Calculated properties

crystal & symmetry & method & remark & bulk modulus B$_{0}$ [GPa] & observed \\
\hline
orthorhombic MgZr$_{2}$N & Cmcm & MACE-MPA-0 (machine-learned potential) & - & 78 & - \\
rhombohedral ZnIr$_{2}$Sc$_{4}$ & R$\bar{3}$m & PET-OMat-S (machine-learned potential) & - & 106 & - \\
trigonal VSnS$_{2}$Se$_{2}$ & P$\bar{3}$m1 & r2SCAN+rVV10 & - & 36 & - \\
cubic Nb$_{15}$Ti & Pm$\bar{3}$m & HSE06 & - & 176 & - \\
tetragonal AlSn$_{3}$La$_{12}$ & P4/mmm & HSE06 & - & 42 & - \\
monoclinic MoSr$_{3}$S$_{6}$ & P2$_{1}$/c & PET-MAD-S 1.6 (machine-learned potential) & - & 53 & - \\
orthorhombic CoWTi$_{4}$ & Cmmm & EAM (force field) & - & 143 & - \\
tetragonal ScTa$_{2}$Mg$_{2}$ & I4/mmm & r2SCAN & - & 82 & - \\
modified-fluorite ruthenium dioxide & - & r2SCAN & - & 311 & bulk modulus = 399 GPa (cubic Pa-3) \\
hexagonal RhAuS$_{2}$ & P6$_{3}$/mmc & PBEsol & - & 118 & - \\
Au4Cu & I4/mmm & EAM (force field) & - & 154 & - \\
cubic AuSr$_{2}$Sb & Fm$\bar{3}$m & WC & - & 43 & - \\
orthorhombic GaCu$_{3}$Ti$_{2}$ & Cmmm & r2SCAN & doubtful & 133 & - \\
tetragonal Ga$_{3}$Ag$_{4}$MgCa$_{2}$ & P$\bar{4}$m2 & HSEsol & - & 61 & - \\
MgTaNi2 & P4/mmm & PBEsol & - & 116 & - \\
tetragonal AuCuCs$_{2}$C$_{4}$ & P4/mmm & BEEF-vdW & - & 26 & - \\